Calculated properties

tetragonal Ta₉O₂₁(PO₄) (I-4); HSE; calculated band gap 4.34 eV
monoclinic Cu₄SBr₂ (P2₁); HSE; calculated band gap 2.07 eV
RbHClF (Pmc21); r²SCAN; calculated band gap 5.54 eV
rhombohedral CsGa₇ (R-3m); r²SCAN; calculated band gap 0.00 eV
KNa7Be4I16 (Pm); HSE; calculated band gap 5.10 eV
AuOCl (P21/c); HSE; calculated band gap 1.71 eV
orthorhombic AgMoO₂(AsO₄) (Pca2₁); r2SCANh; calculated band gap 2.63 eV
Li4BaP2 (R-3m); HSE; calculated band gap 1.35 eV
orthorhombic PtP₂H₂ (Pbca); r2SCAN+rVV10; calculated band gap 1.57 eV
rhombohedral AuGa₈ (R-3m); r²SCAN; calculated band gap 0.00 eV
orthorhombic Cd(IO₃)₂ (P2₁2₁2₁); G0W0 with spin-orbit coupling; calculated band gap 5.29 eV
cubic Ba₂MgCl₆ (Fm-3m); r2SCAN+rVV10; calculated band gap 4.75 eV
tetragonal BaZnInPb₂ (I4mm); r²SCAN; calculated band gap 0.00 eV
SrHfN2 (P63/mmc); HSE; calculated band gap 1.43 eV
rhombohedral Sr₂PH (R-3m); DD-r2SCANH with spin-orbit coupling; calculated band gap 2.51 eV
cubic Ba₂AuSb (Fm-3m); DD-r2SCANH with spin-orbit coupling; calculated band gap 1.07 eV
tetragonal Ca₃TlH₄ (P4/mmm); r²SCAN; calculated band gap 0.00 eV
rhombohedral SiS₂ (R3); HSE; calculated band gap 4.38 eV
CaMgTi2O6 (R3); HSE; calculated band gap 5.26 eV
orthorhombic HfO₂ (Pnma); r²SCAN; calculated band gap 4.35 eV [experiment: HfO2 (monoclinic, P21/c): band gap = 5.8 eV]
PbTe2 (I4/mcm); HSE; calculated band gap 0.00 eV
cubic LiIrAl₂ (Fm-3m); r²SCAN; calculated band gap 0.00 eV
LiInSe2 (Pna21); r²SCAN; calculated band gap 2.17 eV [experiment: band gap = 2.86 eV]
triclinic Sr(PF₆)F (P-1); HSE; calculated band gap 9.16 eV